formula, system, theory, remark, result
amorphous In-Ga-Zn oxide (In:Ga:Zn = 3:1:2), "In atom (bonded to 5 O; 3.25 Å from the defect) at interstitial H (charge -1; as a hydroxyl; nearest metals Ga at 2.4 Å, In at 2.6 Å, Zn at 2.7 Å, In at 2.7 Å and In at 2.9 Å)", HSE06 on r2SCAN geometries, "such values missed their lab check, which had only other elements; a learned potential made the glass; metals trap two of the electrons, and in HSE06 such forms are almost never as stable as charge +1; includes a lasting rearrangement of the glass", C_Q (e²qQ/h) of ¹¹⁵In 220 MHz
InGaZnO4 with an amorphous structure, "In atom (bonded to 6 O; 2.56 Å from the defect) at interstitial H (charge -1; as a hydroxyl; nearest metals Zn at 2.4 Å, Zn at 2.5 Å, In at 2.6 Å, Zn at 3.0 Å and Ga at 3.4 Å)", LAK on r2SCAN geometries, "such values missed their lab check, which had only other elements; a learned potential made the glass; metals trap two of the electrons, and in HSE06 such forms are almost never as stable as charge +1", C_Q (e²qQ/h) of ¹¹⁵In -200 MHz
amorphous In-Ga-Zn oxide (In:Ga:Zn = 5:1:3), "In atom (bonded to 6 O at 2.12 to 2.48 Å), defect-free, quenched sample 2", r2SCAN with semicore states, "such values missed their lab check, which had only other elements; a learned potential made the glass", C_Q (e²qQ/h) of ¹¹⁵In -173 MHz
amorphous In2O3, "In atom (bonded to 5 O at 2.06 to 2.22 Å) (the higher in coupling of 2 such), defect-free, quenched sample 3", LAK on r2SCAN geometries, "such values missed their lab check, which had only other elements; a learned potential made the glass", C_Q (e²qQ/h) of ¹¹⁵In 323 MHz
non-crystalline In–Ga–Zn oxide with [In]:[Ga]:[Zn] = 10:1:1, "In atom (neighbours O at 2.09, 2.13, 2.15, 2.23 and 2.27 Å; H at 1.98 Å; nearest metal In at 3.12 Å; 1.98 Å from the defect) at interstitial H (charge -1; as H on metal; nearest metals In at 2.0 Å, In at 2.0 Å, In at 2.5 Å, In at 3.0 Å and Zn at 3.1 Å)", LAK on r2SCAN geometries, "such values missed their lab check, which had only other elements; a learned potential made the glass; usually not the lowest form at this charge", C_Q (e²qQ/h) of ¹¹⁵In 193 MHz; quadrupolar asymmetry 0.38
non-crystalline In–Ga–Zn oxide with [In]:[Ga]:[Zn] = 2:1:1, "In atom (neighbours O at 2.10, 2.11, 2.16, 2.17 and 2.22 Å; nearest metal In at 3.15 Å; 2.14 Å from the defect) at an O vacancy (charge +2; the missing O was bonded to 4 In; nearest metals In at 2.1 Å, In at 2.5 Å, In at 2.6 Å, In at 2.7 Å and Zn at 3.6 Å)", LAK on r2SCAN geometries, "such values missed their lab check, which had only other elements; a learned potential made the glass", C_Q (e²qQ/h) of ¹¹⁵In 216 MHz; quadrupolar asymmetry 0.85
amorphous indium-zinc oxide (1:1 In:Zn), "In atom (neighbours O at 2.10, 2.16, 2.17, 2.18, 2.28 and 2.32 Å; nearest metal Zn at 3.10 Å; 3.83 Å from the defect) at interstitial H (charge +1; as a hydroxyl; nearest metals In at 2.5 Å, In at 2.6 Å, In at 2.9 Å, In at 3.2 Å and Zn at 3.2 Å)", r²SCAN, "such values missed their lab check, which had only other elements; a learned potential made the glass; includes a lasting rearrangement of the glass", C_Q (e²qQ/h) of ¹¹⁵In 55 MHz; quadrupolar asymmetry 0.34
amorphous In-Ga-Zn oxide (In:Ga:Zn = 3:1:1), "In atom (bonded to 5 O at 2.06 to 2.24 Å), defect-free, quenched sample 1", r²SCAN, "such values missed their lab check, which had only other elements; a learned potential made the glass", C_Q (e²qQ/h) of ¹¹⁵In 113 MHz; quadrupolar asymmetry 0.59
non-crystalline In–Ga–Zn oxide with [In]:[Ga]:[Zn] = 2:2:1, "In atom (bonded to 6 O at 2.05 to 2.47 Å), quenched, defect-free, sample ID 8", LAK on r2SCAN geometries, "such values missed their lab check, which had only other elements; a learned potential made the glass; the sign means little, as η is near 1", C_Q (e²qQ/h) of ¹¹⁵In 215 MHz
amorphous In-Ga oxide (In:Ga = 1:1), "In atom (neighbours O at 2.00, 2.05, 2.07 and 2.11 Å; nearest metal In at 3.16 Å; 2.55 Å from the defect) at interstitial H (charge +1; as a hydroxyl; nearest metals In at 2.6 Å, In at 2.7 Å, Ga at 2.8 Å, In at 2.8 Å and Ga at 2.9 Å)", r²SCAN, "such values missed their lab check, which had only other elements; a learned potential made the glass", C_Q (e²qQ/h) of ¹¹⁵In 302 MHz; quadrupolar asymmetry 0.45
non-crystalline In–Ga–Zn oxide with [In]:[Ga]:[Zn] = 5:1:6, "In atom (bonded to 6 O at 2.03 to 2.47 Å), quenched, defect-free, sample ID 4", r²SCAN, "such values missed their lab check, which had only other elements; a learned potential made the glass", C_Q (e²qQ/h) of ¹¹⁵In -328 MHz; quadrupolar asymmetry 0.04
amorphous In-Ga oxide (In:Ga = 3:1), "In atom (bonded to 7 O at 2.03 to 2.64 Å), defect-free, quenched sample 2", LAK on r2SCAN geometries, "such values missed their lab check, which had only other elements; a learned potential made the glass", C_Q (e²qQ/h) of ¹¹⁵In -294 MHz
amorphous indium-zinc oxide (1:5 In:Zn), "In atom (bonded to 5 O; to 6 O without the defect; 2.58 Å from the defect) at an O vacancy (charge +2; the missing O was bonded to 3 In and 2 Zn; nearest metals In at 2.5 Å, In at 2.5 Å, Zn at 2.5 Å, In at 2.6 Å and Zn at 2.7 Å)", HSE06 on r2SCAN geometries, "such values missed their lab check, which had only other elements; a learned potential made the glass", C_Q (e²qQ/h) of ¹¹⁵In 159 MHz
non-crystalline In–Ga–Zn oxide with [In]:[Ga]:[Zn] = 2:1:2, "In atom (bonded to 5 O; to 6 O without the defect; 2.66 Å from the defect) at an O vacancy (charge 0; the missing O was bonded to 1 In and 2 Ga; nearest metals Ga at 1.6 Å, Ga at 1.6 Å, In at 2.7 Å, Ga at 3.2 Å and Zn at 3.3 Å)", r²SCAN, "such values missed their lab check, which had only other elements; a learned potential made the glass", C_Q (e²qQ/h) of ¹¹⁵In 281 MHz; quadrupolar asymmetry 0.61
non-crystalline In–Ga–Zn oxide with [In]:[Ga]:[Zn] = 4:2:3, "In atom (bonded to 5 O; 3.80 Å from the defect) at an O vacancy (charge +2; the missing O was bonded to 1 In, 1 Ga and 2 Zn; nearest metals Zn at 2.1 Å, In at 2.5 Å, Ga at 2.6 Å, Zn at 2.7 Å and Zn at 3.5 Å)", HSE06 on r2SCAN geometries, "such values missed their lab check, which had only other elements; a learned potential made the glass; includes a lasting rearrangement of the glass", C_Q (e²qQ/h) of ¹¹⁵In -306 MHz
non-crystalline In–Ga–Zn oxide with [In]:[Ga]:[Zn] = 4:1:1, "In atom (bonded to 6 O; 3.58 Å from the defect) at interstitial H (charge -1; as H on metal; nearest metals In at 1.9 Å, In at 2.0 Å, Ga at 2.8 Å, In at 3.0 Å and In at 3.1 Å)", r²SCAN, "such values missed their lab check, which had only other elements; a learned potential made the glass; usually not the lowest form at this charge", C_Q (e²qQ/h) of ¹¹⁵In 79 MHz; quadrupolar asymmetry 0.71